Within HSE06+D3, Ba3 Hf2 O7 (Cmmm, #65) is found to have a calculated least direct gap of 4.97 eV, a density of 7.88 g/cm³ and an energy above competing phases of 96 meV/atom. Within HSE, Ag1 As1 Se2 (P2_1/c, #14) is found to have a calculated least direct gap of 0.74 eV. When Ag1 As1 Se2 (rocksalt (B1), Fm-3m) is measured, the band gap is 0.9 eV.